According to r²SCAN molecular dynamics, the recoil ejection of S from the surface of bare zinc-blende ZnS(110) (kick along the outward normal to the S atom, which has 4 S-Zn bonds to the surface and lies 2.05 Å below the highest atom, 1.22 nm² cell at 0 K) (remark: not checked against measurements) has an estimated residual outward kinetic energy of S after escape, for a recoil energy of 10.14 eV of 0.61 eV and an estimated residual outward kinetic energy of S after escape, for a recoil energy of 10.57 eV of 1.43 eV.